- one K atom on free-standing graphene with a Stone-Wales defect, where it lands, in a periodic sheet of 72 atoms: r2SCAN+rVV10 work function (on the atom's side) 3.01 eV
- H-covered GaN(0001) surface, reaction H* + H* → H2(g) (recombinative desorption) at two neighbouring top atoms (B-H and Ga-H), 0.75 ML H coverage, 1.05 nm² surface cell: transition-state theory on ωB97M-V//r2SCAN+rVV10 (remark: r2SCAN+rVV10 missed its lab check on barriers) log10 of the rate constant of crossing the barrier in s⁻¹ (700 °C) 1.3, log10 of the rate constant of crossing the barrier in s⁻¹ (900 °C) 3.4, log10 of the rate constant of crossing the barrier in s⁻¹ (1100 °C) 4.9
- clean ruthenium (0001) surface, inhibitor layer of methanesulfonic acid (bound by MeSO3H → CH3SO3* + ½ H2), 1.57 nm² of surface per supercell: r2SCAN+rVV10 (remark: this method missed its lab check on layers' densities and losses) reaction energy per added molecule (from 0 to 0.6 per nm²) -2.24 eV, reaction energy per added molecule (from 0.6 to 1.3 per nm²) -2.25 eV, reaction energy per added molecule (from 1.3 to 1.9 per nm²) -2.22 eV, reaction energy per added molecule (from 1.9 to 2.5 per nm²) -2.22 eV, reaction energy per added molecule (from 2.5 to 3.2 per nm²) -2.13 eV, reaction energy per added molecule (from 3.2 to 3.8 per nm²) -2.16 eV
- clean RuAl(110) slab, surface Ru atom (bonded to 6 Al and 4 Ru, and to N of the adsorbate; 0.2 Å above the adsorbate-free surface's top heavy atom; one of 2 alike) beside intact adsorbed NH2, θ = 1.00 nm⁻²: r2SCAN ΔSCF on r2SCAN+rVV10 geometries (remark: its lab check passed, but had no case like this) core-level Ru 3d5/2 binding-energy shift (relative to the substrate's own line) 0.39 eV, initial-state part of the Ru 3d5/2 shift (relative to the substrate's own line) 0.52 eV, final-state (screening) part of the Ru 3d5/2 shift (relative to the substrate's own line) -0.13 eV